{"compound": "tetragonal HfZr3Rh4", "space_group": "P4/mmm", "method": "r2SCAN meta-GGA", "DOS at the Fermi level [per eV per atom]": 0.94}
{"compound": "ScCoRu", "space_group": "Imma", "method": "r2SCAN meta-GGA", "DOS at the Fermi level [per eV per atom]": 0.49}
{"compound": "monoclinic Pd5Bi2Sb2", "space_group": "C2/m", "method": "r2SCAN meta-GGA", "DOS at the Fermi level [per eV per atom]": 0.43}
{"compound": "orthorhombic Y2RhCuAl4", "space_group": "Amm2", "method": "r2SCAN meta-GGA", "DOS at the Fermi level [per eV per atom]": 0.40}
{"compound": "tetragonal FeCo5In4", "space_group": "P4/mmm", "method": "r2SCAN meta-GGA", "DOS at the Fermi level [per eV per atom]": 0.42}
{"compound": "monoclinic YAu6In", "space_group": "C2/m", "method": "r2SCAN meta-GGA", "DOS at the Fermi level [per eV per atom]": 0.32}
{"compound": "orthorhombic TaNb2MoCo2", "space_group": "Fmm2", "method": "r2SCAN meta-GGA", "DOS at the Fermi level [per eV per atom]": 0.83}
{"compound": "Pd9Cu2In", "space_group": "P4/mmm", "method": "r2SCAN meta-GGA", "DOS at the Fermi level [per eV per atom]": 0.89}